Calculations on Y2SiS (I41/amd) with r²SCAN (remark: metallic, and in good metals electrons carry most of the heat) yield an electronic thermal conductivity at 300 K from the Wiedemann–Franz law (PBEsol) of 23 W/m·K, a B/G of 1.44, a longitudinal acoustic velocity of 5.97 km/s, a v_t of 3.59 km/s, a Debye sound velocity v_D of 3.97 km/s, a Debye temperature (Θ_D) of 414 K and an amorphous limit of the lattice thermal conductivity of 0.90 W/m·K. Calculations on cubic Laves phase TbAl2 with r²SCAN (remark: metallic, and in good metals electrons carry most of the heat) yield an electronic heat conductivity λ_e at 300 K by the Wiedemann–Franz–Lorenz law of 16 W/m·K, a B/G of 1.32, a longitudinal acoustic velocity of 5.45 km/s, a v_t of 3.35 km/s, a Debye sound velocity v_D of 3.69 km/s, a Debye temperature (Θ_D) of 404 K and an amorphous limit of the lattice thermal conductivity of 0.91 W/m·K. Calculations on SrAg2Au3 (P6/mmm, No. 191) with r²SCAN (remark: metallic, and in good metals electrons carry most of the heat) yield an electronic heat conductivity λ_e at 300 K by the Wiedemann–Franz–Lorenz law of 49 W/m·K, a B/G of 3.17, a longitudinal acoustic velocity of 3.35 km/s, a v_t of 1.58 km/s, a Debye sound velocity v_D of 1.78 km/s, a Debye temperature (Θ_D) of 191 K and an amorphous limit of the lattice thermal conductivity of 0.47 W/m·K. Calculations on LaRh2PtB (P4/mmm, No. 123) with r²SCAN (remark: metallic, and in good metals electrons carry most of the heat) yield an electronic heat conductivity λ_e at 300 K by the Wiedemann–Franz–Lorenz law of 37 W/m·K, a B/G of 3.53, a longitudinal acoustic velocity of 4.61 km/s, a v_t of 2.09 km/s, a Debye sound velocity v_D of 2.36 km/s, a Debye temperature (Θ_D) of 280 K and an amorphous limit of the lattice thermal conductivity of 0.78 W/m·K. Calculations on Sc2RuSn (P4/mmm, No. 123) with r²SCAN (remark: metallic, and in good metals electrons carry most of the heat) yield an electronic thermal conductivity at 300 K from the Wiedemann–Franz law (PBEsol) of 33 W/m·K, a B/G of 2.46, a longitudinal acoustic velocity of 4.68 km/s, a v_t of 2.41 km/s, a Debye sound velocity v_D of 2.69 km/s, a Debye temperature (Θ_D) of 297 K and an amorphous limit of the lattice thermal conductivity of 0.72 W/m·K. Calculations on BaRh2In (R-3m, No. 166) with r²SCAN (remark: metallic, and in good metals electrons carry most of the heat) yield an electronic heat conductivity λ_e at 300 K by the Wiedemann–Franz–Lorenz law of 14 W/m·K, a B/G of 2.55, a longitudinal acoustic velocity of 3.74 km/s, a v_t of 1.90 km/s, a Debye sound velocity v_D of 2.13 km/s, a Debye temperature (Θ_D) of 214 K and an amorphous limit of the lattice thermal conductivity of 0.48 W/m·K. With r²SCAN, we obtain for Zr3C2 (P-3m1) (remark: metallic, and in good metals electrons carry most of the heat) an electronic heat conductivity λ_e at 300 K by the Wiedemann–Franz–Lorenz law of 19 W/m·K, a B/G of 2.65, a longitudinal acoustic velocity of 5.92 km/s, a v_t of 2.97 km/s, a Debye sound velocity v_D of 3.33 km/s, a Debye temperature (Θ_D) of 395 K and an amorphous limit of the lattice thermal conductivity of 1.0 W/m·K. Calculations on SrRh2Zn (R-3m, No. 166) with r²SCAN (remark: metallic, and in good metals electrons carry most of the heat) yield an electronic heat conductivity λ_e at 300 K by the Wiedemann–Franz–Lorenz law of 18 W/m·K, a B/G of 2.58, a longitudinal acoustic velocity of 4.27 km/s, a v_t of 2.16 km/s, a Debye sound velocity v_D of 2.42 km/s, a Debye temperature (Θ_D) of 256 K and an amorphous limit of the lattice thermal conductivity of 0.60 W/m·K. Calculations on A7 P with r²SCAN+rVV10 (remark: metallic, and in good metals electrons carry most of the heat) yield a Wiedemann–Franz estimate of the electron thermal conductivity in r2SCAN at 300 K of 19 W/m·K, a B/G of 0.98, a longitudinal acoustic velocity of 7.01 km/s, a v_t of 4.61 km/s, a Debye sound velocity v_D of 5.05 km/s, a Debye temperature (Θ_D) of 599 K and an amorphous limit of the lattice thermal conductivity of 1.4 W/m·K. When P (red) is measured, the Debye temperature is 800 K (298 K). With r²SCAN, we obtain for Ni8Ir (I4/mmm, No. 139) (remark: metallic, and in good metals electrons carry most of the heat) an electronic thermal conductivity at 300 K from the Wiedemann–Franz law (PBEsol) of 130 W/m·K, a B/G of 2.08, a longitudinal acoustic velocity of 5.85 km/s, a v_t of 3.17 km/s, a Debye sound velocity v_D of 3.53 km/s, a Debye temperature (Θ_D) of 473 K and an amorphous limit of the lattice thermal conductivity of 1.4 W/m·K. Calculations on Ni6SnAs (P4/mmm, No. 123) with r²SCAN (remark: metallic, and in good metals electrons carry most of the heat) yield an electronic heat conductivity λ_e at 300 K by the Wiedemann–Franz–Lorenz law of 23 W/m·K, a B/G of 2.54, a longitudinal acoustic velocity of 5.59 km/s, a v_t of 2.84 km/s, a Debye sound velocity v_D of 3.18 km/s, a Debye temperature (Θ_D) of 415 K and an amorphous limit of the lattice thermal conductivity of 1.2 W/m·K. With r²SCAN, we obtain for ZrCuGaAl (Pmmm) (remark: metallic, and in good metals electrons carry most of the heat) an electronic heat conductivity λ_e at 300 K by the Wiedemann–Franz–Lorenz law of 47 W/m·K, a B/G of 1.59, a longitudinal acoustic velocity of 5.85 km/s, a v_t of 3.42 km/s, a Debye sound velocity v_D of 3.80 km/s, a Debye temperature (Θ_D) of 448 K and an amorphous limit of the lattice thermal conductivity of 1.1 W/m·K. With r²SCAN, we obtain for LaRhGe (I4_1md, No. 109) (remark: metallic, and in good metals electrons carry most of the heat) an electronic heat conductivity λ_e at 300 K by the Wiedemann–Franz–Lorenz law of 4.4 W/m·K, a B/G of 4.55, a longitudinal acoustic velocity of 4.15 km/s, a v_t of 1.71 km/s, a Debye sound velocity v_D of 1.94 km/s, a Debye temperature (Θ_D) of 204 K and an amorphous limit of the lattice thermal conductivity of 0.53 W/m·K. Calculations on CaLaPdAu (F-43m, No. 216) with r²SCAN (remark: metallic, and in good metals electrons carry most of the heat) yield an electronic heat conductivity λ_e at 300 K by the Wiedemann–Franz–Lorenz law of 30 W/m·K, a B/G of 2.98, a longitudinal acoustic velocity of 3.46 km/s, a v_t of 1.67 km/s, a Debye sound velocity v_D of 1.87 km/s, a Debye temperature (Θ_D) of 193 K and an amorphous limit of the lattice thermal conductivity of 0.45 W/m·K. Calculations on YMgSn2 (P4/mmm, No. 123) with r²SCAN (remark: metallic, and in good metals electrons carry most of the heat) yield an electronic thermal conductivity at 300 K from the Wiedemann–Franz law (PBEsol) of 44 W/m·K, a B/G of 2.60, a longitudinal acoustic velocity of 3.93 km/s, a v_t of 1.98 km/s, a Debye sound velocity v_D of 2.22 km/s, a Debye temperature (Θ_D) of 227 K and an amorphous limit of the lattice thermal conductivity of 0.52 W/m·K. Calculations on Nb2In (I4/mmm) with r²SCAN (remark: metallic, and in good metals electrons carry most of the heat) yield an electronic heat conductivity λ_e at 300 K by the Wiedemann–Franz–Lorenz law of 25 W/m·K, a B/G of 1.98, a longitudinal acoustic velocity of 5.26 km/s, a v_t of 2.89 km/s, a Debye sound velocity v_D of 3.22 km/s, a Debye temperature (Θ_D) of 357 K and an amorphous limit of the lattice thermal conductivity of 0.85 W/m·K.